rhombohedral WIn<sub>6</sub>O<sub>12</sub> (#148) was studied in mBJ, where its hole mass (harmonic mean over directions) equals 2.551 m_e.
tetragonal BiNa<sub>2</sub>CsSe<sub>4</sub> (#121) was studied in DFT (LDA) (remark: doubtful), where its hole mass (harmonic mean over directions) equals 0.592 m_e.
Within DFT-HSE06, monoclinic Sr<sub>2</sub>SiS<sub>4</sub> (#11) (remark: doubtful) is found to have a hole mass (harmonic mean over directions) of 0.914 m_e.
C6Cl6 (P21/c) was studied in r2SCAN+D4 (remark: doubtful), where its hole mass (harmonic mean over directions) equals 1.906 m_e.